DFT results

Calculations on the initial uptake of HfCl4 after the inhibitor butanethiol (100 Pa; a full layer wherever it stays) on wurtzite CoO(0001) with 5.7 bridging OH per nm² (a model of cobalt's native oxide) versus amorphous SiO2 with 4.1 OH per nm² (p_precursor = 10 Pa) with transition-state theory on HSE06-D3(BJ)//r2SCAN+rVV10 (no better than guessing on published processes) (remark: r2SCAN+rVV10 missed its lab check on sticking probabilities; first steps on ideal surfaces, not a film's selectivity; one patch of a glass that a learned potential made; the limits are for a further step that takes 1 s or no time; the slab has a lower form; this approach missed its lab check on selectivity; uptake on oxidised Co may be too low) yield a lower limit of log10 of the uptake rate on oxidised Co over that on SiO2 at 150 °C of -37.9, a lower limit of log10 of the uptake rate on oxidised Co over that on SiO2 at 250 °C of -31.6, a lower limit of log10 of the uptake rate on oxidised Co over that on SiO2 at 350 °C of -27.3, an upper estimate of the log10 relative uptake rate, surface-oxidized Co versus SiO2, at 150 °C of -34.2, an upper estimate of the log10 relative uptake rate, surface-oxidized Co versus SiO2, at 250 °C of -28.6 and an upper estimate of the log10 relative uptake rate, surface-oxidized Co versus SiO2, at 350 °C of -24.7.